- MgCaS₂ (space group R-3m, No. 166), Hᵢ: r2SCAN, against HSE06's band edges interstitial hydrogen's donor level below the conduction-band bottom 1.58 eV, defect's acceptor level, above the valence-band top 2.22 eV, defect's deepest level, from the nearer band edge 1.58 eV
- ThSnI6 (space group P-31c), interstitial H: r2SCAN+rVV10, against HSE06's band edges interstitial hydrogen's donor level below the conduction-band bottom 2.31 eV, defect's acceptor level, above the valence-band top 1.06 eV, defect's deepest level, from the nearer band edge 1.06 eV
- Na2BeH4 (space group P21/m), interstitial H: r2SCAN+rVV10, against HSE06's band edges interstitial hydrogen's donor level below the conduction-band bottom 2.21 eV, defect's acceptor level, above the valence-band top 3.50 eV, defect's deepest level, from the nearer band edge 2.21 eV
- InNa₃Cl₆ (space group P-31c, No. 163), Hᵢ: r2SCAN+rVV10, against HSE06's band edges interstitial hydrogen's donor level below the conduction-band bottom 1.61 eV, defect's acceptor level, above the valence-band top 3.77 eV, defect's deepest level, from the nearer band edge 1.61 eV